Calculations on an interfacial Si dangling bond with two Si and one Ge neighbours at HfO2/SiO2 on Si0.75Ge0.25(001) coherently strained to Si (0.4 Å into the Si0.75Ge0.25 from interface 1, the upper (001) face of Si0.75Ge0.25 against SiO2, total charge 0, reaction: Si-H + H′2 → Si-H′ + HH′) with DFT-HSE06 (remark: one path at one site in one model; more than one step, with one saddle converged; this method missed its lab check) yield an energy of the transition state relative to the neutral passivated site alone and H2 in the gas of 2.60 eV.